Compound, Space group, Case, Theory, Result
SrIn, Cmcm, -, PET-OMAD-S (machine-learned potential), heat of formation -0.46 eV per atom
K2CdSiTe4, "Fmm2, #42", "+2.25% biaxial strain parallel to (010), zero out-of-plane strain", r2SCAN, hole conductivity effective mass (directional harmonic mean) 0.657 m_0; elastic strain energy 5.051 meV/atom; average in-plane stress (tensile positive) 1.023 GPa
Pd3Ni7, "C2/m, #12", -, PET-OMat-S (machine-learned potential), K0 189 GPa
Sr2SnI6, "R-3m, #166", -, PET-OMAD-S+D3(BJ) (machine-learned potential), heat of formation -1.65 eV per atom
MnC18N5H16O4, "P-1, #2", "[001] axis strained by +4.5%, remaining dimensions unchanged", RS-DDH, largest local spin magnetic moment μ_spin 3.450 Bohr magnetons
CsSrP, "P4/nmm, #129", -, mBEEF, cell volume per atom 39.7 Å3/atom
Ga6NP5, "P3m1, #156", -, M05, calculated lowest direct band-gap energy E_dir 1.082 eV
CsRbLaRuO6, "F-43m, #216", -, r2SCAN, heat of formation -1.90 eV per atom
Mg4Hg3S6Se, "R3m, #160", -, r2SCAN, CBM effective mass 0.17 m_0
Cs3K2AuBi2, "R-3m, #166", shear strain of +1.8% between the [0001] and [11-20] directions, HSE06, calculated lowest direct band-gap energy E_dir 1.362 eV
CrPt2In, "P4/mmm, #123", ε_biax = +1.2% in the (001) plane, HSE06, calculated bandgap energy 0.00 eV
InAl4N2Sb3, R3m, -, HLE17, calculated bandgap energy 0.00 eV